| compound | system | theory | remark | result |
|---|---|---|---|---|
| Si(111) with one H on each top Si atom | etch step H2O2(g) → H2O (near the surface, with no covalent bond to it) + O (on a further Si and a further H), with the surface's Si-H parted (the first reaction of H2O2 near the Si-H end group's bond of (*Si)3SiH), 1.15 nm² supercell | transition-state theory on r²SCAN+rVV10 | this method missed its lab check on barriers; another bond may react more easily | log10 of the pseudo-first-order rate constant in s⁻¹ per free site, from the gas at 1 Torr and 25 °C -8.9; log10 of the pseudo-first-order rate constant in s⁻¹ per free site, from the gas at 1 Torr and 250 °C -3.7; log10 of the pseudo-first-order rate constant in s⁻¹ per free site, from the gas at 1 Torr and 600 °C -0.7; log10 k (k in s⁻¹) at 25 °C, starting from the adsorbed state -1.7; log10 k (k in s⁻¹) at 250 °C, starting from the adsorbed state 4.4 |
| Si0.5Ge0.5(100)-(2×1), with one H on each dimer atom | etch step (*GeH)(*Si)2SiH + HCl(g) → (*GeH)(*Si)SiHCl + *SiH (HCl breaking the Si-Si back bond), at the Si that starts bonded to H at 1.49, Si at 2.35, Si at 2.36 and Ge at 2.46 Å, whose 2.36 Å bond breaks, 1.22 nm² cell | transition-state theory on HSE06-D3(BJ)//r²SCAN+rVV10 | r2SCAN+rVV10 missed its lab check on barriers; a lower path may exist; one random arrangement of the alloy | common logarithm of the rate in s⁻¹ per empty site for crossing the barrier from the gas at 1 Torr and 25 °C -17.3; common logarithm of the rate in s⁻¹ per empty site for crossing the barrier from the gas at 1 Torr and 250 °C -8.5; common logarithm of the rate in s⁻¹ per empty site for crossing the barrier from the gas at 1 Torr and 600 °C -3.7; log₁₀ of the surface reaction rate constant k (s⁻¹) from the adsorbed state at 25 °C -11.8; log₁₀ of the surface reaction rate constant k (s⁻¹) from the adsorbed state at 250 °C -1.6 |
| amorphous SiO2 with 4.1 OH per nm² | etch step (*O)2Si(OH)2 + H2O(g) → (*O)Si(OH)3 + *OH (H2O breaking the Si-O back bond, with a neighbouring group of the surface as the proton's relay; once the site has reacted with 1 H2O), at the Si that starts bonded to O at 1.62, O at 1.63, O at 1.63 and O at 1.64 Å, whose 1.64 Å bond breaks, 1.45 nm² cell | transition-state theory on HSE06-D3(BJ)//r²SCAN+rVV10 with a CCSD(T) cluster correction | r2SCAN+rVV10 missed its lab check on barriers; one patch of a glass that a learned potential made; one site of one small amorphous model; the surface is metastable, as it has a lower form | common logarithm of the rate in s⁻¹ per empty site for crossing the barrier from the gas at 1 Torr and 250 °C -14.3; common logarithm of the rate in s⁻¹ per empty site for crossing the barrier from the gas at 1 Torr and 600 °C -7.4; log₁₀ of the surface reaction rate constant k (s⁻¹) from the adsorbed state at 25 °C -27.1; log₁₀ of the surface reaction rate constant k (s⁻¹) from the adsorbed state at 250 °C -9.7; log₁₀ of the surface reaction rate constant k (s⁻¹) from the adsorbed state at 600 °C -0.6 |